Calculated properties

Zr4Co2In5 (space group P2/m, monoclinic) / DFT (r2SCAN) / magnetic moment per atom 0.00 μB per atom
Cs2KCl3 (space group Cmcm, orthorhombic) / r²SCAN+rVV10 / magnetic moment per atom 0.00 μB per atom
K4Au7Ge2 (space group R-3m, rhombohedral) / DFT (PBE) / magnetic moment per atom 0.00 μB per atom
(NO2)ClO4 (space group C2/c) / r²SCAN+D4 / magnetic moment per atom 0.00 μB per atom
LiCrMoF6 (space group C2/c, monoclinic) / DFT (PBE) / magnetic moment per atom 0.11 μB per atom
NaLaAu2Ge2 (space group P-3m1) / DFT (PBE) / magnetic moment per atom 0.00 μB per atom
Na3PSe4 (space group P-43m, cubic) / HSEsol / magnetic moment per atom 0.00 μB per atom
TiO2 (space group P-3m1, trigonal) / DFT (PBE) / magnetic moment per atom 0.00 μB per atom
MnSbO2F4 (space group P1, triclinic) / r²SCAN+U / magnetic moment per atom 0.00 μB per atom
TaRe (space group Fd-3m) / DFT (PBE) / magnetic moment per atom 0.00 μB per atom
Ti2P (space group P-62m) / DFT (r2SCAN) / magnetic moment per atom 0.00 μB per atom
LiBi3O4I2 (space group Cmcm, orthorhombic) / r²SCAN+rVV10 / magnetic moment per atom 0.00 μB per atom
Ba2ZnN2 (space group I4/mmm, tetragonal) / r²SCAN+rVV10 / magnetic moment per atom 0.00 μB per atom
Cu2Co3Se4 (space group P-4m2) / DFT (r2SCAN) / magnetic moment per atom 0.00 μB per atom
Rb3Lu2Cl9 (space group P-3m1, trigonal) / r²SCAN+rVV10 / magnetic moment per atom 0.00 μB per atom
KHCO3 (space group P1) / PBE0 / magnetic moment per atom 0.00 μB per atom